Computed values

- hexagonal ZrAgSn (space group P-62m), fixed ZrAgAl cell: GGA-PBEsol DOS within ~0.2 eV of EF 0.753 states/eV per atom, polycrystalline shear modulus in the Voigt-Reuss-Hill approximation 42.10 GPa, Hill-averaged Young's modulus 117.5 GPa, C11 247.2 GPa, C12 186.4 GPa, C13 161.3 GPa